Relaxed structures from a DFT study of interstitial H in amorphous In-Ga-Zn oxide (In:Ga:Zn = 4:1:1)

They can include metastable forms and reference structures, such as a clean host or a free molecule. Learned potentials proposed many of the starting structures, and made any amorphous part.

A periodic cell (Ga12HIn48O102Zn12, charge -1), relaxed in r2SCAN:
175
Lattice="13.1745 0 0 0 13.1745 0 0 0 13.1745" pbc="T T T"
In 7.929 0.059 0.165
In 10.322 3.864 0.192
Zn 3.658 8.674 0.316
In 5.591 11.06 0.281
Ga 10.88 7.298 0.438
O 1.285 12.712 0.425
Ga 2.944 0.253 0.504
O 7.777 6.582 0.539
O 12.698 7.257 0.652
Ga 10.711 10.699 0.743
O 1.353 3.478 0.784
O 4.933 7.176 0.805
Ga 6.642 7.989 0.83
O 12.729 10.39 1.006
O 6.239 1.77 1.129
In 0.51 5.459 1.182
Zn 12.963 2.534 1.347
O 8.951 1.432 1.399
O 3.482 1.735 1.423
O 2.173 9.667 1.357
O 4.103 12.264 1.397
O 11.266 12.416 1.39
O 3.821 4.775 1.551
O 11.965 4.323 1.745
O 7.003 12.158 1.746
O 4.834 9.754 1.808
O 9.21 4.282 1.938
In 7.639 2.911 2.144
O 10.14 7.279 2.121
In 0.411 8.651 2.066
In 0.067 12.316 2.065
Zn 5.51 0.304 2.208
Ga 2.875 3.276 2.177
O 1.545 6.785 2.339
O 9.7 10.222 2.271
Ga 3.286 10.852 2.411
In 10.512 0.763 2.529
In 5.154 5.972 2.573
In 8.408 6.245 2.551
O 12.705 1.171 2.697
O 6.854 7.811 2.696
Zn 8.374 11.479 2.994
O 1.854 12.003 3.145
O 6.822 4.922 3.177
Ga 10.292 8.776 3.234
O 1.49 3.381 3.448
In 10.78 4.258 3.512
O 12.086 8.73 3.479
O 4.249 7.491 3.734
In 5.644 9.27 3.718
O 4.187 3.316 3.808
O 10.234 2.295 3.918
Ga 2.351 7.148 3.901
O 4.962 0.41 4.069
O 7.199 2.376 4.149
O 9.591 12.722 4.089
O 1.546 8.766 4.157
O 4.031 10.793 4.186
O 9.383 5.556 4.429
O 7.073 10.804 4.369
In 0.046 2.122 4.532
Ga 5.393 2.182 4.578
O 9.266 8.465 4.7
In 2.789 12.929 4.783
O 12.329 3.984 4.891
In 2.641 3.814 5.146
O 2.757 5.88 5.129
In 8.868 1.377 5.237
In 7.682 4.672 5.318
Zn 12.717 8.634 5.278
Zn 2.5 9.986 5.259
In 5.89 12.173 5.523
O 12.765 0.362 5.554
O 2.024 1.569 5.582
In 4.702 6.768 5.693
O 6.123 8.431 5.678
In 10.971 12.194 5.732
In 8.086 9.664 5.924
O 12.005 10.444 5.857
Zn 9.773 7.054 6.041
O 5.832 5.135 6.089
O 1.715 11.599 6.171
Zn 12.217 5.219 6.296
O 11.73 7.146 6.299
O 7.364 0.275 6.371
O 5.228 2.353 6.407
O 8.384 3.082 6.524
O 4.193 12.955 6.496
O 10.195 0.688 6.682
O 0.936 8.646 6.824
O 3.713 9.821 6.868
O 9.412 11.133 6.931
O 8.52 5.841 7.091
Ga 0.431 0.573 7.21
O 2.753 3.726 7.18
O 6.6 10.82 7.206
In 3.476 1.796 7.438
O 3.71 7.245 7.401
In 0.176 10.575 7.442
O 0.598 5.509 7.51
O 8.999 8.498 7.462
In 6.872 2.038 7.627
In 5.513 9.041 7.681
In 3.161 11.723 7.775
Ga 2.525 8.626 7.883
O 12.776 2.078 7.978
O 11.312 4.77 8.018
Zn 6.105 5.334 7.998
In 7.997 12.203 8.145
O 2 0.44 8.245
In 9.327 4.262 8.186
In 12.885 7.344 8.174
O 12.615 12.421 8.185
In 2.619 5.53 8.269
In 10.948 1.152 8.528
O 6.397 7.252 8.475
In 10.132 9.904 8.536
O 12.126 9.317 8.718
O 1.957 10.247 8.793
In 13.072 3.953 8.868
O 6.842 3.708 8.96
In 8.443 7.269 9.038
H 9.725 12.901 9.033
O 1.768 7.411 9.129
O 7.002 0.593 9.152
O 9.466 2.469 9.18
O 4.492 5.374 9.232
O 4.092 1.868 9.472
O 4.597 9.084 9.572
O 4.048 12.182 9.666
O 1.621 4.538 9.914
O 8.662 10.918 9.85
O 9.196 5.539 9.974
O 9.898 8.527 10.188
Zn 12.932 12.181 10.15
In 5.064 3.68 10.311
O 12.466 6.929 10.334
In 2.429 0.588 10.387
In 5.291 7.23 10.366
O 11.67 0.595 10.495
In 3.231 10.391 10.481
In 5.463 0.308 10.603
In 8.116 2.383 10.738
Zn 11.084 5.562 10.684
O 12.054 3.782 10.767
O 11.603 11.033 10.928
O 1.494 11.909 10.944
O 7.432 7.689 10.954
In 11.886 8.956 10.976
In 9.969 12.335 10.977
In 1.397 7.144 11.146
O 0.953 1.848 11.254
Ga 12.266 2.049 11.424
O 6.133 2.192 11.399
O 5.845 5.456 11.554
O 0.77 9.091 11.606
In 8.565 9.485 11.636
O 8.927 0.764 11.684
O 3.541 7.45 11.707
In 1.717 3.687 11.811
In 7.994 5.739 11.839
O 3.737 0.674 12.063
O 3.797 3.656 12.053
O 6.39 12.383 12.104
O 8.555 3.754 12.251
O 3.65 10.39 12.459
O 1.687 5.688 12.576
O 10.393 5.863 12.555
In 4.001 5.647 12.782
O 10.554 8.969 12.829
In 1.253 10.74 12.786
O 9.303 11.336 12.762
Zn 4.85 2.258 13.033
O 6.943 9.479 13.029
O 11.623 2.239 13.126

A periodic cell (Ga12HIn48O102Zn12, charge -1), relaxed in HSE06:
175
Lattice="13.1745 0 0 0 13.1745 0 0 0 13.1745" pbc="T T T"
In 10.332 3.905 0.186
In 7.963 13.158 0.154
Zn 3.669 8.673 0.326
In 5.595 11.049 0.281
Ga 10.879 7.318 0.446
O 1.313 12.691 0.426
Ga 2.964 0.249 0.487
O 7.771 6.57 0.528
O 12.689 7.27 0.678
O 1.338 3.514 0.779
O 4.954 7.167 0.806
Ga 6.657 7.99 0.831
Ga 10.736 10.704 0.756
O 12.747 10.401 1.013
O 6.231 1.792 1.16
In 0.508 5.479 1.166
O 8.946 1.34 1.408
O 3.458 1.754 1.379
Zn 12.948 2.567 1.362
O 2.175 9.669 1.363
O 4.114 12.264 1.389
O 11.295 12.417 1.416
O 3.829 4.787 1.546
O 7.014 12.128 1.738
O 11.959 4.356 1.757
O 4.844 9.753 1.794
O 9.198 4.252 1.919
O 10.102 7.301 2.108
In 0.411 8.659 2.076
In 0.093 12.335 2.056
Zn 5.543 0.284 2.206
In 7.688 2.839 2.167
Ga 2.88 3.286 2.159
O 1.553 6.796 2.314
O 9.722 10.234 2.28
Ga 3.29 10.856 2.403
In 8.408 6.216 2.53
In 10.519 0.742 2.553
In 5.173 5.963 2.566
O 12.707 1.187 2.712
O 6.877 7.828 2.687
Zn 8.381 11.473 3.015
O 1.864 12.019 3.146
O 6.83 4.946 3.212
Ga 10.287 8.777 3.237
O 1.518 3.392 3.447
In 10.779 4.235 3.516
O 12.08 8.714 3.476
O 4.269 7.475 3.724
In 5.647 9.264 3.71
O 4.216 3.297 3.785
O 10.149 2.302 3.874
Ga 2.367 7.139 3.871
O 4.98 0.379 4.071
O 7.198 2.326 4.14
O 9.612 12.719 4.117
O 1.542 8.736 4.171
O 4.021 10.747 4.164
O 9.392 5.546 4.405
O 7.065 10.803 4.387
In 0.12 2.118 4.534
Ga 5.4 2.155 4.571
O 9.285 8.498 4.725
In 2.798 12.912 4.793
O 12.316 3.934 4.891
In 2.704 3.815 5.121
O 2.775 5.873 5.092
In 8.868 1.386 5.256
In 7.688 4.717 5.331
Zn 12.715 8.637 5.279
Zn 2.509 9.968 5.26
O 2.097 1.584 5.529
In 5.912 12.187 5.54
O 12.796 0.395 5.59
In 4.689 6.779 5.692
O 6.106 8.44 5.68
In 10.977 12.205 5.758
In 8.084 9.672 5.936
O 12.021 10.471 5.855
Zn 9.788 7.075 6.047
O 5.834 5.164 6.086
O 1.727 11.576 6.168
Zn 12.224 5.196 6.292
O 11.743 7.135 6.308
O 7.381 0.274 6.389
O 5.23 2.316 6.402
O 8.356 3.101 6.516
O 4.195 12.921 6.488
O 10.225 0.714 6.677
O 0.935 8.648 6.85
O 3.711 9.805 6.888
O 9.412 11.142 6.951
O 2.78 3.737 7.149
O 8.54 5.856 7.076
O 6.607 10.811 7.214
Ga 0.388 0.566 7.27
In 3.468 1.802 7.425
O 3.679 7.219 7.392
In 0.18 10.565 7.444
O 0.577 5.503 7.537
O 8.98 8.515 7.481
In 6.869 2.044 7.633
In 5.511 9.043 7.681
In 3.151 11.716 7.769
Ga 2.528 8.616 7.902
O 11.292 4.703 7.983
Zn 6.049 5.333 8.001
O 12.749 2.056 8.052
O 1.998 0.45 8.229
In 9.306 4.278 8.183
In 12.891 7.349 8.174
In 7.981 12.195 8.16
O 12.624 12.386 8.203
In 2.597 5.508 8.277
In 10.894 1.189 8.548
O 6.382 7.253 8.478
In 10.122 9.91 8.543
O 12.107 9.315 8.707
O 1.971 10.243 8.808
O 6.791 3.712 8.944
In 13.043 3.949 8.878
In 8.421 7.283 9.04
H 9.721 12.904 9.025
O 6.964 0.575 9.135
O 1.767 7.396 9.143
O 9.384 2.475 9.161
O 4.459 5.378 9.252
O 4.068 1.873 9.463
O 4.595 9.077 9.57
O 4.051 12.191 9.648
O 1.616 4.463 9.887
O 8.667 10.931 9.859
O 9.185 5.564 9.958
O 9.885 8.545 10.195
Zn 12.927 12.188 10.167
In 5.044 3.675 10.302
O 12.457 6.947 10.32
In 2.425 0.602 10.379
In 5.279 7.228 10.363
O 11.649 0.613 10.501
In 3.261 10.418 10.472
In 5.459 0.309 10.607
Zn 11.073 5.581 10.689
In 8.108 2.381 10.769
O 12.018 3.782 10.752
O 7.426 7.692 10.948
O 11.591 11.035 10.918
O 1.501 11.924 10.946
In 11.875 8.965 10.964
In 9.974 12.337 10.97
In 1.397 7.179 11.155
O 0.951 1.853 11.273
Ga 12.266 2.062 11.426
O 6.124 2.198 11.383
O 5.838 5.465 11.543
O 0.738 9.095 11.623
In 8.572 9.488 11.638
O 8.898 0.739 11.667
O 3.542 7.446 11.722
In 1.726 3.692 11.809
In 7.97 5.744 11.825
O 3.74 0.671 12.041
O 3.798 3.674 12.05
O 6.375 12.381 12.113
O 8.587 3.781 12.215
O 3.642 10.384 12.447
O 1.662 5.693 12.543
O 10.409 5.883 12.56
In 4.007 5.653 12.78
O 10.563 8.982 12.828
In 1.268 10.733 12.786
O 9.326 11.343 12.764
Zn 4.861 2.265 13.039
O 6.955 9.476 13.02
O 11.62 2.284 13.122
